Simulation summary

formula	symmetry	system	functional	remark	ω_max(Γ) [1/cm]
orthorhombic Ir2CuAgAl4	C222	-	HSE06	without LO-TO splitting	484
hexagonal TaRuCo	P6_3/mmc	+3% uniaxial deformation along [0001]	MACE-MPA-0 (machine-learned potential)	without LO-TO splitting	237
orthorhombic Al3In2As5	Imm2	-	PBE0	without LO-TO splitting	360
monoclinic WF3 (tungsten trifluoride)	C2/m	(001)-plane biaxial strain: +2.4%	r²SCAN+rVV10	without LO-TO splitting	590
monoclinic ScBr2I	C2/m	in the TlBr2I lattice	r²SCAN+rVV10	without LO-TO splitting	166
monoclinic W2OF8	C2/m	(001)-plane biaxial strain: +3.6%	r²SCAN+rVV10	without LO-TO splitting	861
tetragonal Nb3Rh2Pt	P4/mmm	-	SevenNet-0 (machine-learned potential)	without LO-TO splitting	181
Ag2CuSbTe4	I-42m	-	PBEsol	without LO-TO splitting	179
InGa2AlP2As2	Cm	-	PBEsol	without LO-TO splitting	417
Pt3SSe2Te3	P3m1	-	HSE06+D3(BJ)	without LO-TO splitting	299
orthorhombic Ir5Tl	Cmmm	-	PBEsol	without LO-TO splitting	188
orthorhombic PtTe5	Cmmm	-	rVV10	without LO-TO splitting	148
tetragonal CuGa3P2S2	P-4m2	-	MACE-MPA-0 (machine-learned potential)	without LO-TO splitting	346
Bi2O2Se	I4/mmm	+2% biaxial strain in the (100) plane	PBEsol	without LO-TO splitting	423
tetragonal Ti2InAl	P4/mmm	-	PET-OMat-S (machine-learned potential)	without LO-TO splitting	307
In3AlPAs3	R3m	+3% uniaxial strain along [1-100]	HSE06	without LO-TO splitting	364
hexagonal Zr6PtSb2	P-62m	ε_biax = +3.6% in the (11-20) plane, all other strains zero	r2SCAN	without LO-TO splitting	201
monoclinic Ge3SnO8	C2/m	-	PET-OMAD-S (machine-learned potential)	without LO-TO splitting	785
trigonal PbWF6	P312	-	PET-MAD-S 1.6 (machine-learned potential)	without LO-TO splitting	563
rhombohedral Ti2Mn3Fe	R-3m	in the Sc2Mn3Fe lattice	PBEsol	without LO-TO splitting	333
orthorhombic InAlPSb	P222_1	in the InAlAsSb lattice	MACE-MPA-0 (machine-learned potential)	without LO-TO splitting	323
γ'-molybdenum monocarbide	-	in the MoN lattice	HSE06	without LO-TO splitting	767
trigonal silver dicyanamide (AgC2N3)	-	+6.75% shear, axes [0001] and [11-20]	PBEsol	without LO-TO splitting	2376
cubic YMnF6	Fm-3m	-	LDA	without LO-TO splitting	651